When a free-standing 2D crystal of CoSb$_{2}$O$_{3}$Br$_{2}$ is calculated with PBEsol+U (remark: not the ground state), the conduction band minimum below the vacuum level is 3.68 eV.
We ran HSE on monoclinic Sn$_{4}$RhCo$_{5}$Sc$_{4}$ (Pm, #6) and found that its cell volume per atom is 16.4 Å³/atom.
When a Nb atom occupying a Ti lattice site (NbTi) in cubic AlWTaTi (F$\bar{4}$3m, #216) (1 out of 8) is calculated with HSE, the substitution energy E$_{sub}$ is 0.74 eV.
When trigonal MoNbSe$_{3}$Te (P$\bar{3}$m1, #164) is calculated with optB88-vdW, the density of states within about 0.4 eV of the Fermi energy is 0.451 states/eV per atom.
When monoclinic MoWSnS$_{6}$ (Cm, #8) is calculated with rVV10, the lowest zone-center optical phonon frequency (negative if imaginary) is 37.94 cm-1.
When a (110)-oriented orthorhombic HgCu$_{2}$GeSe$_{2}$Te$_{2}$ surface (Fmm2, #42) (8.9 Å thick layer) is calculated with DFT-LDA (remark: doubtful), the work function is 4.63 eV.
We ran r²SCAN on orthorhombic Cu$_{5}$Rh (Cmmm, #65) and found that its density of states within about 0.4 eV of the Fermi energy is 0.512 states/eV per atom.
When a Ti atom occupying a Mo lattice site (TiMo) (next to 5 Ge and 4 Si) in monoclinic Mo$_{3}$TaSi$_{2}$Ge$_{6}$ (Pm, #6) (1 out of 6) is calculated with r²SCAN, the length of lattice vector a is 6.339 Å, the unit-cell parameter b is 3.420 Å, the c-axis lattice parameter is 8.677 Å, the avg. dopant–NN distance (9 neighbors) is 2.685 Å and the ΔV/V (per-atom volumes) is 0.715 %.
We ran HSE on a (100)-oriented tetragonal CuAuYSi$_{2}$ surface (I$\bar{4}$m2, #119) (8.1 Å thick layer) and found that its theoretical energy gap is 0.00 eV.
We ran r²SCAN+SOC on monoclinic W$_{2}$Mo$_{3}$NbCN$_{5}$ (Pm, #6) (remark: doubtful: it includes the strain energy of another functional's geometry) and found that its formation energy from the elements is -0.49 eV per atom.
When a (010)-oriented film of TlF (t ≈ 9 Å, outermost Tl atoms replaced with In) is calculated with GGA-PBEsol, the conduction band minimum below the vacuum level is 3.27 eV.
We ran r²SCAN on Y3PtPd2In3 (P-62m) and found that its density of states within about 0.2 eV of the Fermi energy is 0.718 states/eV per atom.
When a Br atom occupying an I lattice site (BrI) (2-fold site) in rhombohedral In$_{2}$YKI$_{6}$ (R3, #146) (1 out of 18) is calculated with HSE, the theoretical widest DOS gap near the Fermi level E$_{F}$ is 3.365 eV and the theoretical HOMO-LUMO gap is 3.365 eV.
When Zn substituting for Cd in Ag2CdGeS4 (Pna21) (1 in 4) is calculated with r²SCAN, the substitution energy E$_{sub}$ is -0.24 eV.
When a (10$\bar{1}$0)-oriented trigonal WV$_{2}$ surface (P$\bar{3}$m1, #164) (3.7 Å thick layer) is calculated with HSE, the work function is 4.25 eV.
When a Mg atom occupying a Si lattice site (MgSi) in tetragonal Ba$_{3}$SiO$_{5}$ (I4/mcm, #140) (1 out of 4) is calculated with r²SCAN, the length of lattice vector a is 7.242 Å, the c-axis lattice parameter is 11.57 Å, the avg. dopant–NN distance (4 neighbors) is 1.915 Å and the ΔV/V (per-atom volumes) is 1.028 %.
When a free-standing 2D crystal of trigonal RhAg$_{2}$Br$_{6}$ (P$\bar{3}$1m, #162) (2-layer slab) is calculated with HSE06+D3(BJ), the density of states within about 0.2 eV of the Fermi energy is 0.935 states/eV per atom.
We ran rev-vdW-DF2 on a Cl atom occupying a S lattice site (ClS) in hexagonal Mo$_{3}$WS$_{2}$Se$_{6}$ (P$\bar{6}$m2, #187) (1 out of 6) (remark: doubtful) and found that its total spin moment m$_{s}$ of the cell is 0.357 Bohr magnetons and its maximum spin magnetic moment on a single atom is 0.076 Bohr magnetons.
We ran BEEF-vdW on a (010)-oriented monoclinic Ga$_{2}$Ni$_{4}$La$_{2}$Ca surface (C2/m, #12) (6.2 Å thick layer) (remark: doubtful: it includes the strain energy of another functional's geometry) and found that its γ$_{surf}$ is 1.13 J m-2.
We ran PET-MAD-S 1.6 (machine-learned potential) on the (101) surface of VIr3In2 (P4/mmm) (8.4 Å film) and found that its γ$_{surf}$ is 2.04 J m-2.
When the (100) surface of SrIrPdGa2 (P4/nmm) (6.5 Å film) is calculated with r²SCAN (remark: doubtful), the density of states within about 0.2 eV of the Fermi energy is 0.598 states/eV per atom.
When orthorhombic MoCrSr$_{4}$O$_{8}$ (Cmmm, #65) is calculated with r²SCAN, the theoretical energy gap is 0.00 eV.
When orthorhombic ordered GaP$_{0.4}$Sb$_{0.6}$ (Imm2, #44) is calculated with HSE, the cell volume per atom is 25.2 Å³/atom.
We ran DFT-LDA on neutral antisite Ga on the Hf sublattice (GaHf) (next to 10 Cu, 2 Ga and 2 Hf) in orthorhombic GaCu$_{3}$Hf$_{2}$ (Fmmm, #69) (36-atom simulation cell) and found that its density of states within about 0.4 eV of the Fermi energy is 0.644 states/eV per atom.
When a (110)-oriented tetragonal ZnFe surface (P4/mmm, #123) (8.9 Å thick layer) is calculated with r²SCAN+rVV10 (remark: doubtful: it includes the strain energy of another functional's geometry), the γ$_{surf}$ is 2.11 J m-2.
We ran r²SCAN+SOC on a Zr atom occupying a Ti lattice site (ZrTi) (3-fold site) in ZnTi$_{3}$C$_{2}$ MAX phase (1 out of 24) and found that its density of states within about 0.4 eV of the Fermi energy is 0.441 states/eV per atom.
We ran PBEsol+SOC on monoclinic NiFeSe$_{4}$ (C2/m, #12) and found that its theoretical energy gap is 0.00 eV.
When a neutral Ga vacancy (site 2 of 5) in Ga5NPAs3 (Cm) (30-atom cell) is calculated with r²SCAN (remark: doubtful: the result may have an error that comes from the set-up or the analysis), the average outward relaxation of the first-neighbor shell around the defect is 0.228 Å.
We ran SevenNet-0+D3(BJ) (machine-learned potential) on monoclinic Pt$_{2}$Sn$_{3}$S$_{10}$ (C2/m, #12) and found that its Voigt–Reuss–Hill shear modulus is 15.62 GPa, its Young's modulus (Voigt–Reuss–Hill average) is 39.71 GPa and its Poisson's ratio ν$_{H}$ in the Hill approximation is 0.271.
When a (001) film of NbNi2 (about 11 Å thick (on the ordered crystal's own axes)) is calculated with HSE, the theoretical energy gap is 0.00 eV.
When LaCrP2O8 (P-3) is calculated with r²SCAN, the length of lattice vector a is 4.886 Å and the c-axis lattice parameter is 6.907 Å.
When tetragonal CuRh$_{5}$Ti$_{4}$ (P4/mmm, #123) is calculated with r²SCAN+SOC, the density of states within about 0.4 eV of the Fermi energy is 0.808 states/eV per atom.